Crystal  Space group  Case  Method  Surface energy γ [J/m²]
(0001)-oriented C40 niobium disilicide surface  P6222  11.0 Å film  GGA-PBE  2.29